Formula & Symmetry & Functional & Result \\
\hline
CaBaBO$_{3}$F & P$\bar{6}$ & r²SCAN & density 4.072 g/cm³; mean distance to the nearest neighbour 1.808 Å; lattice constant a 5.236 Å; lattice constant c 4.384 Å; mean distance from the Ca site to its 5 nearest neighbours 2.309 Å \\
CaBaSeS & P1 & r²SCAN & density 4.059 g/cm³; mean distance to the nearest neighbour 2.995 Å; lattice constant a 7.551 Å; lattice constant b 7.551 Å; lattice constant c 7.600 Å; mean distance from S to its 6 nearest neighbours 3.065 Å \\
ScZrPd6 & P4/mmm & r²SCAN & density 10.17 g/cm³; mean distance to the nearest neighbour 2.812 Å; lattice constant a 5.628 Å; lattice constant c 3.993 Å; mean distance from the Pd site to its 12 nearest neighbours 2.817 Å \\
Cu$_{3}$W & Pm$\bar{3}$m & r²SCAN & density 12.09 g/cm³; mean distance to the nearest neighbour 2.630 Å; lattice constant a 3.719 Å; mean distance from the Cu site to its 12 nearest neighbours 2.630 Å \\
Y$_{4}$SeS$_{3}$Te$_{2}$ & C2 & HSE06 & density 4.256 g/cm³; mean distance to the nearest neighbour 2.790 Å; lattice constant a 6.856 Å; lattice constant b 13.48 Å; lattice constant c 6.856 Å; β of the conventional cell 104.5 ° \\
Sr$_{3}$Ra$_{3}$Se$_{2}$O$_{4}$ & P$\bar{1}$ & r²SCAN & density 5.855 g/cm³; mean distance to the nearest neighbour 2.576 Å; lattice constant a 6.645 Å; lattice constant b 6.934 Å; lattice constant c 7.905 Å; mean distance from the Se site to its 6 nearest neighbours 3.349 Å \\
MgSrBaP$_{2}$ & Cmc2$_{1}$ & HSE06 & density 3.628 g/cm³; mean distance to the nearest neighbour 2.815 Å; lattice constant a 4.417 Å; lattice constant b 17.09 Å; lattice constant c 7.546 Å; mean distance from the Mg site to its 4 nearest neighbours 2.668 Å \\
BaMgAsBr & P4/nmm & r²SCAN & density 4.452 g/cm³; mean distance to the nearest neighbour 2.965 Å; lattice constant a 4.769 Å; lattice constant c 10.38 Å; mean distance from the Br site to its 4 nearest neighbours 3.190 Å \\